First-principles data

1. amorphous indium zinc oxide with an atomic In:Zn ratio of 5:1, In atom (neighbours O at 2.01, 2.04, 2.09 and 2.19 Å; nearest metal In at 3.25 Å; 2.42 Å from the defect) at an O vacancy (charge +2; the missing O was bonded to 3 In; nearest metals In at 2.3 Å, In at 2.4 Å, In at 2.4 Å, In at 3.2 Å and In at 3.5 Å): r2SCAN ΔSCF (remark: not checked against measurements; a learned potential made the glass; without the cell's charged background, about 0.2 eV higher per unit of positive charge) ΔBE(In 3d) relative to the In mean in the defect-free film 0.52 eV
2. amorphous In-Ga-Zn-O (In:Ga:Zn = 3:1:1), In atom (neighbours O at 2.10, 2.11, 2.12, 2.22 and 2.26 Å; nearest metal Zn at 3.04 Å), defect-free quenched configuration #7: r2SCAN ΔSCF (remark: not checked against measurements; a learned potential made the glass) ΔBE(In 3d) relative to the In mean in the defect-free film 0.38 eV
3. amorphous indium gallium oxide with an atomic In:Ga ratio of 1:1, In atom (with a share of the trapped electrons; neighbours O at 2.07, 2.14, 2.15 and 2.61 Å; nearest metal Ga at 2.65 Å; 1.69 Å from the defect) at an O vacancy with one H 3.2 Å away (charge -1; as H on metal; the missing O was bonded to 1 In and 2 Ga; the metals nearest to the vacant site are In at 1.7 Å, Ga at 1.7 Å, Ga at 2.2 Å, Ga at 2.6 Å and Ga at 3.5 Å): HSE06 ΔSCF on r2SCAN geometries (remark: not checked against measurements; a learned potential made the glass; metals trap two of the electrons, and in HSE06 such forms are almost never as stable as charge +1; includes a lasting rearrangement of the glass; without the cell's charged background, about 0.2 eV higher per unit of positive charge) ΔBE(In 3d) relative to the In mean in the defect-free film -0.35 eV